First-principles data

LiCuB2S4 (space group I-4, tetragonal) by HSE06 → V/N 14.3 Å³/atom
Ba3GeO (space group Pm-3m, cubic), (211) face by r²SCAN+rVV10 → specific surface energy 0.64 J/m^2
MgMo2S4 (space group P-1), (101) surface by r2SCAN → ionization potential 4.88 eV
magnesium cobalt oxide (MgCo2O4) (space group P4122, tetragonal) by r2SCAN → cutoff MFP giving half of the total lattice thermal conductivity at 300 K by the BTE with the r2SCAN meta-GGA 153.1 nm, Γ_4ph/Γ_total of heat-carrying phonons at 300 K (r2SCAN, BTE) 3.4 %, r2SCAN lattice thermal conductivity to linear CTE ratio κL/α at 300 K 5.19 MW/m
gold indium aluminum telluride (Au2InAlTe4) (space group I222, orthorhombic), (010) face by r2SCAN → specific surface energy 0.06 J/m^2
BeSiB2S6 (space group C2, monoclinic) by r²SCAN+rVV10 → bulk modulus B 81 GPa
magnesium vanadium oxide (Mg3VO4) (space group P2/c, monoclinic) by r²SCAN+U → V/N 9.5 Å³/atom
ordered Mg0.25Zn0.75O (space group Pm-3m, cubic) by r2SCAN (remark: without LO-TO splitting) → highest optical phonon frequency at Γ 492 cm^-1
AlSiCN (space group P3m1, trigonal) by DD-r²SCANH → DD-r²SCANH Eg(min. direct) − Eg(fundamental) 0.99 eV
vanadium manganese silicide (V3Mn3Si2) (space group R32, rhombohedral) by r2SCAN → ΔEf -0.41 eV/atom
ordered Sr0.5Ca0.5N2 (space group P4/mmm, tetragonal) by r2SCAN → G-modulus 23 GPa, modulus of elasticity in tension 62 GPa
ordered ScGa0.4Al2.6 (space group P4/m, tetragonal) by r2SCAN → crystal density 3.50 g cm⁻³, energy relative to competing phases -2 meV/atom, cohesive energy 4.11 eV/atom, density of states at the Fermi level 0.29 per eV per atom
Sb3Se4 (space group C2/m, monoclinic) by r²SCAN+rVV10 → bulk modulus B 31 GPa
wurtzite LaN by HSE06 → calculated minimum direct band gap 2.42 eV, calculated E_gap with SO coupling 2.15 eV
KHI2 (space group Immm, orthorhombic) by r²SCANh → calculated minimum direct band gap 4.37 eV, calculated E_gap with SO coupling 4.31 eV, crystal density 3.09 g cm⁻³
Mo5SiAs2 (space group I4/mcm, tetragonal) by r2SCAN → crystal density 9.26 g cm⁻³, cohesive energy 4.98 eV/atom, density of states at the Fermi level 0.987 per eV per atom